Calculated properties

According to TASK on r2SCAN geometries, InAlP₂, P-4m2 phase, with 6.25% of P replaced by Te (1.4 × 10^21 cm^-3) (ordered alloy, periodic array of neutral dopants, at the undoped r2SCAN lattice, no spin-orbit coupling) (remark: not checked against measurements) has a ΔE_V on doping (host-core aligned) of -0.070 eV, a remaining spectral weight at the top of the valence band of 99 % and a proportion of the VBM wavefunction residing on Te of 6.8 %.
According to r2SCAN meta-GGA, anatase TiO₂ (I41/amd) with a 1.56% Ce fraction on the Ti sublattice (4.6×10²⁰ cm⁻³) (periodic array of neutral dopants, at the undoped r2SCAN lattice, no spin-orbit coupling) (remark: not checked against measurements) has a ΔE_V on doping (host-core aligned) of -0.008 eV, a remaining spectral weight at the top of the valence band of 97 %, a proportion of the VBM wavefunction residing on Ce of 0.8 %, a CBM shift upon doping, with host-core alignment of 0.016 eV, a Bloch character retained by the conduction band edge of 97 % and a cerium character of the conduction band edge of 0.1 %.
At the HSE06 on r2SCAN geometries level, AlAs (space group F-43m) doped with Se to 1.4×10²¹ cm⁻³ (6.25% substitution of As) (periodic array of neutral dopants, at the undoped r2SCAN lattice, no spin-orbit coupling) (remark: not checked against measurements) shows a ΔE_V on doping (host-core aligned) of -0.114 eV, a remaining spectral weight at the top of the valence band of 96 %, a proportion of the VBM wavefunction residing on Se of 2.4 %, a CBM shift upon doping, with host-core alignment of -0.107 eV, a Bloch character retained by the conduction band edge of 99 % and a selenium character of the conduction band edge of 4.1 %.
According to TASK on r2SCAN geometries, the F-43m InAs host with mercury incorporated at 1.56% of the indium lattice positions (2.8×10²⁰ cm⁻³) (periodic array of neutral dopants, at the undoped r2SCAN+rVV10 lattice, no spin-orbit coupling) (remark: not checked against measurements) has a ΔE_V on doping (host-core aligned) of 0.074 eV, a remaining spectral weight at the top of the valence band of 92 %, a proportion of the VBM wavefunction residing on Hg of 2.9 %, a CBM shift upon doping, with host-core alignment of 0.017 eV, a Bloch character retained by the conduction band edge of 100 % and a mercury character of the conduction band edge of 0.8 %.
At the LAK on r2SCAN geometries level, InGaZnO₄ in the R3m structure with 11.1% Te occupancy of the In positions (dopant density 1.4×10²¹ cm⁻³) (crystal with Ga and Zn in separate layers, periodic array of neutral dopants, at the undoped r2SCAN lattice, site symmetry m, no spin-orbit coupling) (remark: not checked against measurements; another form is close in energy, and other methods may prefer it) shows a ΔE_V on doping (host-core aligned) of 0.034 eV, a remaining spectral weight at the top of the valence band of 99 %, a proportion of the VBM wavefunction residing on Te of 0.0 %, a CBM shift upon doping, with host-core alignment of 0.334 eV, a Bloch character retained by the conduction band edge of 71 % and a tellurium character of the conduction band edge of 8.3 %.
At the TASK on r2SCAN geometries level, the F-43m AlAs host with germanium incorporated at 1.56% of the aluminum lattice positions (3.4×10²⁰ cm⁻³) (periodic array of neutral dopants, at the undoped r2SCAN lattice, no spin-orbit coupling) (remark: not checked against measurements) shows a ΔE_V on doping (host-core aligned) of -0.006 eV, a remaining spectral weight at the top of the valence band of 100 %, a proportion of the VBM wavefunction residing on Ge of 0.4 %, a valence band edge spin splitting (minority minus majority) of 0.009 eV, a CBM shift upon doping, with host-core alignment of -0.013 eV and a Bloch character retained by the conduction band edge of 99 %.
According to HSE06 on r2SCAN geometries, AlSb (F-43m) with S on 6.25% of the Sb sites (1.1×10²¹ cm⁻³) (periodic array of neutral dopants, at the undoped r2SCAN+rVV10 lattice, no spin-orbit coupling) (remark: not checked against measurements; its carriers are neither clearly free nor bound) has a ΔE_V on doping (host-core aligned) of -0.097 eV, a remaining spectral weight at the top of the valence band of 90 % and a proportion of the VBM wavefunction residing on S of 1.1 %.
According to HSE06 on r2SCAN geometries, heavily lutetium-doped β-Ga₂O₃ (C2/m) with dopants occupying 4.17% of the gallium sites (1.6×10²¹ atoms/cm³) (periodic array of neutral dopants, site beside 6 O, at the undoped r2SCAN lattice, site symmetry m, no spin-orbit coupling) (remark: not checked against measurements) has a ΔE_V on doping (host-core aligned) of -0.019 eV, a remaining spectral weight at the top of the valence band of 97 %, a proportion of the VBM wavefunction residing on Lu of 0.2 %, a CBM shift upon doping, with host-core alignment of 0.131 eV, a Bloch character retained by the conduction band edge of 96 % and a lutetium character of the conduction band edge of 1.1 %.
At the LAK on r2SCAN geometries level, InGaZnO₄ in the R3m structure with 11.1% Pb occupancy of the In positions (dopant density 1.4×10²¹ cm⁻³) (crystal with Ga and Zn in separate layers, periodic array of neutral dopants, at the undoped r2SCAN lattice, no spin-orbit coupling) (remark: not checked against measurements; its carriers are neither clearly free nor bound) shows a ΔE_V on doping (host-core aligned) of 0.007 eV, a remaining spectral weight at the top of the valence band of 99 %, a proportion of the VBM wavefunction residing on Pb of 0.0 % and a valence band edge spin splitting (minority minus majority) of 0.007 eV.
According to TASK on r2SCAN geometries, GaSb (F-43m) with Ge on 6.25% of the Sb sites (1.1×10²¹ cm⁻³) (periodic array of neutral dopants, at the undoped r2SCAN+rVV10 lattice, no spin-orbit coupling) (remark: not checked against measurements) has a ΔE_V on doping (host-core aligned) of 0.113 eV, a remaining spectral weight at the top of the valence band of 99 %, a proportion of the VBM wavefunction residing on Ge of 4.3 %, a CBM shift upon doping, with host-core alignment of 0.055 eV, a Bloch character retained by the conduction band edge of 99 % and a germanium character of the conduction band edge of 3.1 %.
According to TASK on r2SCAN geometries, hexagonal GaN (P63mc) with Cl substituting for 2.78% of the N atoms (1.2×10²¹ cm⁻³) (periodic array of neutral dopants, at the undoped r2SCAN lattice, no spin-orbit coupling) (remark: not checked against measurements) has a ΔE_V on doping (host-core aligned) of -0.089 eV, a remaining spectral weight at the top of the valence band of 94 %, a proportion of the VBM wavefunction residing on Cl of 0.3 %, a CBM shift upon doping, with host-core alignment of -0.188 eV, a Bloch character retained by the conduction band edge of 96 % and a chlorine character of the conduction band edge of 0.6 %.
At the TASK on r2SCAN geometries level, MgZnO₂ (Pmc2₁) with 3.12% Ge on the Mg site, 6.6×10²⁰ Ge atoms/cm³ (ordered alloy, periodic array of neutral dopants, at the undoped r2SCAN lattice, no spin-orbit coupling) (remark: not checked against measurements) shows a ΔE_V on doping (host-core aligned) of -0.028 eV, a remaining spectral weight at the top of the valence band of 84 %, a proportion of the VBM wavefunction residing on Ge of 0.0 %, a CBM shift upon doping, with host-core alignment of 0.149 eV, a Bloch character retained by the conduction band edge of 89 % and a germanium character of the conduction band edge of 3.9 %.
According to HSE06 on r2SCAN geometries, InGaZnO₄ in the R3m structure with 11.1% Re occupancy of the Ga positions (dopant density 1.4×10²¹ cm⁻³) (crystal with Ga and Zn in separate layers, periodic array of neutral dopants, at the undoped r2SCAN lattice, site symmetry m, no spin-orbit coupling) (remark: not checked against measurements; another form is close in energy, and other methods may prefer it) has a ΔE_V on doping (host-core aligned) of -0.032 eV, a remaining spectral weight at the top of the valence band of 90 %, a proportion of the VBM wavefunction residing on Re of 0.8 %, a valence band edge spin splitting (minority minus majority) of 0.039 eV, a CBM shift upon doping, with host-core alignment of 0.151 eV and a Bloch character retained by the conduction band edge of 82 %.
At the LAK on r2SCAN geometries level, GaSb (F-43m) with Sn on 1.56% of the Ga sites (2.7×10²⁰ cm⁻³) (periodic array of neutral dopants, at the undoped r2SCAN+rVV10 lattice, no spin-orbit coupling) (remark: not checked against measurements) shows a ΔE_V on doping (host-core aligned) of -0.021 eV, a remaining spectral weight at the top of the valence band of 100 %, a proportion of the VBM wavefunction residing on Sn of 0.3 %, a CBM shift upon doping, with host-core alignment of -0.049 eV, a Bloch character retained by the conduction band edge of 78 % and a tin character of the conduction band edge of 4.5 %.
At the HSE06 on r2SCAN geometries level, the F-43m GaP host with indium incorporated at 3.12% of the gallium lattice positions (7.7×10²⁰ cm⁻³) (periodic array of neutral dopants, at the undoped r2SCAN lattice, no spin-orbit coupling) (remark: not checked against measurements) shows a ΔE_V on doping (host-core aligned) of 0.015 eV, a remaining spectral weight at the top of the valence band of 99 %, a proportion of the VBM wavefunction residing on In of 1.2 %, a CBM shift upon doping, with host-core alignment of 0.001 eV, a Bloch character retained by the conduction band edge of 99 % and an indium character of the conduction band edge of 1.8 %.
According to r2SCAN meta-GGA, hexagonal GaN (P63mc) with F substituting for 6.25% of the N atoms (2.7×10²¹ cm⁻³) (periodic array of neutral dopants, at the undoped r2SCAN lattice, site symmetry m, no spin-orbit coupling) (remark: not checked against measurements; another form is close in energy, and other methods may prefer it) has a ΔE_V on doping (host-core aligned) of -0.137 eV, a remaining spectral weight at the top of the valence band of 82 % and a proportion of the VBM wavefunction residing on F of 0.5 %.
According to TASK on r2SCAN+rVV10 geometries, MoSe₂ (2H polytype, P63/mmc) containing 3.2×10²⁰ O atoms per cm³ on 1% of its Se lattice sites (bulk layered crystal, periodic array of neutral dopants, at the undoped r2SCAN+rVV10 lattice, no spin-orbit coupling) (remark: not checked against measurements) has a ΔE_V on doping (host-core aligned) of 0.021 eV, a remaining spectral weight at the top of the valence band of 98 %, a proportion of the VBM wavefunction residing on O of 0.7 %, a CBM shift upon doping, with host-core alignment of 0.015 eV, a Bloch character retained by the conduction band edge of 95 % and an oxygen character of the conduction band edge of 0.1 %.
At the HSE06 on r2SCAN geometries level, AlAs (F-43m) with S on 3.12% of the As sites (6.8×10²⁰ cm⁻³) (periodic array of neutral dopants, at the undoped r2SCAN lattice, no spin-orbit coupling) (remark: not checked against measurements) shows a ΔE_V on doping (host-core aligned) of -0.057 eV, a remaining spectral weight at the top of the valence band of 97 %, a proportion of the VBM wavefunction residing on S of 0.9 %, a CBM shift upon doping, with host-core alignment of -0.065 eV, a Bloch character retained by the conduction band edge of 97 % and a sulfur character of the conduction band edge of 3.2 %.
According to TASK on r2SCAN geometries, Mo-substituted α-Ga₂O₃ (R-3c, 1.56% Mo on the Ga site, 6.5×10²⁰ cm⁻³) (periodic array of neutral dopants, at the undoped r2SCAN lattice, no spin-orbit coupling) (remark: not checked against measurements) has a ΔE_V on doping (host-core aligned) of -0.015 eV, a remaining spectral weight at the top of the valence band of 98 %, a proportion of the VBM wavefunction residing on Mo of 0.1 %, a valence band edge spin splitting (minority minus majority) of 0.004 eV, a CBM shift upon doping, with host-core alignment of 0.050 eV and a Bloch character retained by the conduction band edge of 98 %.
At the TASK on r2SCAN geometries level, GaAlAs2 (P-4m2) with S on 1.56% of the As sites (3.4×10²⁰ cm⁻³) (ordered alloy, periodic array of neutral dopants, at the undoped r2SCAN lattice, no spin-orbit coupling) (remark: not checked against measurements) shows a ΔE_V on doping (host-core aligned) of -0.027 eV, a remaining spectral weight at the top of the valence band of 98 %, a proportion of the VBM wavefunction residing on S of 0.4 %, a CBM shift upon doping, with host-core alignment of -0.054 eV, a Bloch character retained by the conduction band edge of 96 % and a sulfur character of the conduction band edge of 2.0 %.
According to HSE06 on r2SCAN geometries, GaAlAs2 (P-4m2) with S on 3.12% of the As sites (6.8×10²⁰ cm⁻³) (ordered alloy, periodic array of neutral dopants, at the undoped r2SCAN lattice, no spin-orbit coupling) (remark: not checked against measurements) has a ΔE_V on doping (host-core aligned) of -0.073 eV, a remaining spectral weight at the top of the valence band of 97 %, a proportion of the VBM wavefunction residing on S of 1.1 %, a CBM shift upon doping, with host-core alignment of -0.097 eV, a Bloch character retained by the conduction band edge of 95 % and a sulfur character of the conduction band edge of 2.0 %.
According to LAK on r2SCAN+rVV10 geometries, P-3m1 HfS₂ doped with 3.1×10^20 cm^-3 N on S sites (1.04% substitution) (bulk layered crystal, periodic array of neutral dopants, at the undoped r2SCAN+rVV10 lattice, no spin-orbit coupling) (remark: not checked against measurements) has a ΔE_V on doping (host-core aligned) of 0.013 eV, a remaining spectral weight at the top of the valence band of 97 %, a proportion of the VBM wavefunction residing on N of 0.2 %, a CBM shift upon doping, with host-core alignment of 0.030 eV, a Bloch character retained by the conduction band edge of 95 % and a nitrogen character of the conduction band edge of 0.0 %.
At the HSE06 on r2SCAN geometries level, α-Ga2O3 (R-3c) with Hf on 6.25% of the Ga sites (2.6×10²¹ cm⁻³) (periodic array of neutral dopants, at the undoped r2SCAN lattice, no spin-orbit coupling) (remark: not checked against measurements) shows a ΔE_V on doping (host-core aligned) of -0.139 eV, a remaining spectral weight at the top of the valence band of 93 %, a proportion of the VBM wavefunction residing on Hf of 0.2 %, a CBM shift upon doping, with host-core alignment of -0.118 eV, a Bloch character retained by the conduction band edge of 96 % and a hafnium character of the conduction band edge of 1.3 %.
At the HSE06 on r2SCAN geometries level, Si3Ge (P-4m2) with Te on 1.04% of the Si sites (3.8×10²⁰ cm⁻³) (ordered alloy, periodic array of neutral dopants, site beside 2 Si and 2 Ge, at the undoped r2SCAN lattice, site symmetry mm2, no spin-orbit coupling) (remark: not checked against measurements; another form is close in energy, and other methods may prefer it; its carriers are neither clearly free nor bound) shows a ΔE_V on doping (host-core aligned) of -0.040 eV, a remaining spectral weight at the top of the valence band of 98 %, a proportion of the VBM wavefunction residing on Te of 1.1 %, a CBM shift upon doping, with host-core alignment of -0.071 eV, a Bloch character retained by the conduction band edge of 98 % and a tellurium character of the conduction band edge of 2.5 %.
According to r2SCAN meta-GGA, AlSb (space group F-43m) doped with Sn to 1.1×10²¹ cm⁻³ (6.25% substitution of Al) (periodic array of neutral dopants, at the undoped r2SCAN+rVV10 lattice, no spin-orbit coupling) (remark: not checked against measurements; its carriers are neither clearly free nor bound) has a ΔE_V on doping (host-core aligned) of -0.043 eV, a remaining spectral weight at the top of the valence band of 98 % and a proportion of the VBM wavefunction residing on Sn of 1.7 %.
According to LAK on r2SCAN geometries, Si3Ge (P-4m2) with Tl on 3.12% of the Ge sites (3.8×10²⁰ cm⁻³) (ordered alloy, periodic array of neutral dopants, at the undoped r2SCAN lattice, no spin-orbit coupling) (remark: not checked against measurements) has a ΔE_V on doping (host-core aligned) of 0.186 eV, a remaining spectral weight at the top of the valence band of 73 %, a proportion of the VBM wavefunction residing on Tl of 9.4 %, a CBM shift upon doping, with host-core alignment of 0.015 eV, a Bloch character retained by the conduction band edge of 99 % and a thallium character of the conduction band edge of 1.3 %.
At the LAK on r2SCAN geometries level, Si₃Ge (P-4m2) doped with sulfur to 7.5×10²⁰ cm⁻³ (2.08% of the silicon sites) (ordered alloy, periodic array of neutral dopants, site beside 2 Si and 2 Ge, at the undoped r2SCAN lattice, site symmetry mm2, no spin-orbit coupling) (remark: not checked against measurements; another form is close in energy, and other methods may prefer it; its carriers are neither clearly free nor bound) shows a ΔE_V on doping (host-core aligned) of -0.102 eV, a remaining spectral weight at the top of the valence band of 95 %, a proportion of the VBM wavefunction residing on S of 1.8 %, a CBM shift upon doping, with host-core alignment of -0.086 eV, a Bloch character retained by the conduction band edge of 91 % and a sulfur character of the conduction band edge of 4.1 %.
At the HSE06 on r2SCAN geometries level, the F-43m BP host with selenium incorporated at 1.56% of the phosphorus lattice positions (6.7×10²⁰ cm⁻³) (periodic array of neutral dopants, at the undoped r2SCAN lattice, no spin-orbit coupling) (remark: not checked against measurements) shows a ΔE_V on doping (host-core aligned) of -0.035 eV, a remaining spectral weight at the top of the valence band of 99 %, a proportion of the VBM wavefunction residing on Se of 0.6 %, a CBM shift upon doping, with host-core alignment of -0.071 eV, a Bloch character retained by the conduction band edge of 98 % and a selenium character of the conduction band edge of 2.3 %.
At the HSE06 on r2SCAN geometries level, Sb-doped Zn₂SnO₄ (P₄₁₂₂), 6.25% Sb_Zn, 1.5×10²¹ cm⁻³ (periodic array of neutral dopants, site beside 4 O, at the undoped r2SCAN lattice, site symmetry 2, no spin-orbit coupling) (remark: not checked against measurements) shows a ΔE_V on doping (host-core aligned) of -0.061 eV, a remaining spectral weight at the top of the valence band of 95 %, a proportion of the VBM wavefunction residing on Sb of 0.1 %, a CBM shift upon doping, with host-core alignment of 0.377 eV, a Bloch character retained by the conduction band edge of 66 % and an antimony character of the conduction band edge of 9.1 %.
At the r2SCAN meta-GGA level, AlSb (F-43m) with Si on 1.56% of the Sb sites (2.7×10²⁰ cm⁻³) (periodic array of neutral dopants, at the undoped r2SCAN+rVV10 lattice, no spin-orbit coupling) (remark: not checked against measurements) shows a ΔE_V on doping (host-core aligned) of 0.039 eV, a remaining spectral weight at the top of the valence band of 99 %, a proportion of the VBM wavefunction residing on Si of 1.4 %, a CBM shift upon doping, with host-core alignment of 0.020 eV, a Bloch character retained by the conduction band edge of 100 % and a silicon character of the conduction band edge of 0.3 %.
At the TASK on r2SCAN geometries level, the F-43m BAs host with tin incorporated at 1.56% of the boron lattice positions (5.7×10²⁰ cm⁻³) (periodic array of neutral dopants, at the undoped r2SCAN lattice, no spin-orbit coupling) (remark: not checked against measurements) shows a ΔE_V on doping (host-core aligned) of 0.000 eV, a remaining spectral weight at the top of the valence band of 98 %, a proportion of the VBM wavefunction residing on Sn of 1.4 %, a CBM shift upon doping, with host-core alignment of -0.069 eV, a Bloch character retained by the conduction band edge of 98 % and a tin character of the conduction band edge of 2.9 %.
According to LAK on r2SCAN geometries, InAlP₂ (P-4m2) doped with carbon to 6.8×10²⁰ cm⁻³ (6.25% of the aluminum sites) (ordered alloy, periodic array of neutral dopants, at the undoped r2SCAN lattice, site symmetry m, no spin-orbit coupling) (remark: not checked against measurements; another form is close in energy, and other methods may prefer it) has a ΔE_V on doping (host-core aligned) of 0.074 eV, a remaining spectral weight at the top of the valence band of 77 %, a proportion of the VBM wavefunction residing on C of 0.6 %, a valence band edge spin splitting (minority minus majority) of 0.028 eV, a CBM shift upon doping, with host-core alignment of 0.075 eV and a Bloch character retained by the conduction band edge of 78 %.